formula & space group & method & bulk modulus B [GPa] \\
\hline
TiGe & Pnma & r²SCAN & 136 \\
MoIn3Al8Sb12 & P1 & r2SCAN+rVV10 & 53 \\
Cd₄Al₆O₁₂Te & I-43m & r²SCAN & 107 \\
Ga2Te3 & Imm2 & r2SCAN+rVV10 & 30 \\
SmCoGe & Pnma & r²SCAN & 67 \\
SrGa₂Te₄ & Cccm & r2SCAN+rVV10 & 28 \\
Sr3Ge2O7 & P-1 & r2SCAN+rVV10 & 44 \\
MgZr₃Zn₄ & I4/mmm & r²SCAN & 101 \\
Ti₃P & P4₂/n & r²SCAN & 150 \\
MgZr6N & P-1 & r²SCAN & 84 \\
AgZn4 & Immm & r²SCAN & 94 \\
Co16PtSi15 & Fm-3m & r²SCAN & 237 \\
Sr₂ZnSn₃ & P6₃/mmc & r²SCAN & 41 \\
Ti₄BeN₂ & Cmcm & GGA-PBEsol & 197 \\
Rb2SrBr4 & Pbam & r²SCAN & 15 \\
SiS2 & P21/c & r2SCAN+rVV10 & 16 \\
Cu2MgO3 & Pmmn & r2SCAN+rVV10 & 117 \\
Ta₈Sn & R-3 & r²SCAN & 188 \\
zinc blende boron antimonide & - & r²SCAN & 105 \\
NiAl₈Si₇O₂₈ & P1 & r²SCAN & 137 \\
HgTaTe₂ & R-3m & r2SCAN+rVV10 & 29 \\
CrV2O5 & C2/c & r²SCAN & 222 \\
Ta4AlC2 & Cmcm & r²SCAN & 240 \\
ScHf₄N₆ & Cmcm & r²SCAN & 230 \\
LiMgAlSe₃ & Cm & r²SCAN & 42 \\
Ca2Ag3Ga & Cm & r²SCAN & 56 \\
ZnNiGe₂O₆ & C2/c & r2SCAN+U & 125 \\
Tl2(IO3)3 & P-1 & r²SCAN & 30 \\
Co₄Be₃Ge & P4/mmm & r2SCAN+rVV10 & 225 \\
Sb₂O(SO₄)₂ & P4₁2₁2 & r2SCAN+rVV10 & 31 \\
Na₂Rh₁₂Si₇ & P-6 & r²SCAN & 185 \\
Cu₁₁Al₉ & P2/m & r²SCAN & 129 \\